formula & symmetry & case & functional & result & observed \\
\hline
monocalcium aluminate & P2$_1$ & - & r²SCAN+rVV10 & formation enthalpy -3.36 eV/atom & CaAl2O4 (P21/c): formation enthalpy -2327 kJ/mol (298 K) \\
Er2 O2 Te1 & I4/mmm & - & DFT-r2SCAN & formation enthalpy -3.31 eV/atom & - \\
Be1 P2 Rb4 & R$\bar{3}$m & - & r²SCAN+rVV10 & ρ 2.76 g cm⁻³; decomposition energy (negative if stable) -65 meV atom⁻¹; energy of cohesion 2.53 eV/atom & - \\
Ag2 Hg1 S4 Si1 & Pna2$_1$ & - & G₀W₀@r²SCAN & G0W0 Fermi surface complexity factor for electrons 1; G0W0 electron effective mass along the lightest direction 0.19 mₑ; m$_e$* (G0W0, heaviest direction) 0.24 mₑ; assured Fermi surface complexity factor for electrons from G0W0 1; assured electron density-of-states effective mass (G0W0) 0.21 mₑ & - \\
C1 Nb2 Ti1 & Cmmm & - & DFT-r2SCAN & energy width of the hyperbolic regime 0.00 eV; metric chroma (C*) 4; CIE 1976 lightness (L*) 77.2; CIE a* 2; b* value -4; lowest principal plasma energy 2.54 eV & - \\
La2 O1 Sn1 & P4/nmm & - & DFT-r2SCAN & ρ 6.42 g cm⁻³; decomposition energy (negative if stable) -6 meV atom⁻¹; energy of cohesion 5.57 eV/atom; density of states at the Fermi level 0.28 per eV per atom & - \\
In2 La4 O1 & I4/mmm & wavelength: 633, thickness: 10 & PBEsol, from the optical spectrum & intraband plasma energy ħω_p 2.54 eV & - \\
B4 Cs2 O9 Si1 & C2 & - & DFT-r2SCAN & clamped-ion dielectric permittivity ε(∞) 2.48; min ω$_{opt}$(Γ) 43 cm⁻¹; maximum zone-center phonon frequency with LO-TO splitting 1472 cm⁻¹ & - \\